Simulation summary

PBEsol ΔSCF on r2SCAN+rVV10 geometries predicts that a surface N atom (bonded to H and Si, and to Si of the adsorbate; donating an H bond to N; level with the adsorbate-free surface's top heavy atom) beside the adsorbed product of the step N-SiH2I* + NH3 → N-SiH2(NH2)* + HI (earlier: SiH2I2 binds at N-H and loses I as HI) on NH2/NH-terminated β-Si3N4(0001) with 6.0 NH2 nm⁻² and 6.0 NH nm⁻² (surface coverage 0.67 nm⁻²) (remark: its lab check passed, but had no case like this; the product may have lower forms) has a core-level N 1s binding energy (from the vacuum level of the adsorbate-free surface, calibrated to one measured line) of 401.56 eV and a core-level N 1s binding-energy shift (relative to the substrate's own line) of 1.01 eV.

r2SCAN ΔSCF on r2SCAN+rVV10 geometries gives an N atom (in C8H26N4Sn; bonded to H, 2 C and Sn; donating an H bond to O) of reacted Sn(NMe2)4 (turned into C8H26N4Sn (with H2 from the slab, on O)) on α-quartz SiO2(0001) with a geminal silanol density of 9.7 nm⁻² (surface coverage 0.70 nm⁻²) (remark: its lab check passed, but had no case like this; other products may be lower) a core-level N 1s binding energy (from the vacuum level of the adsorbate-free surface, calibrated to one measured line) of 405.46 eV.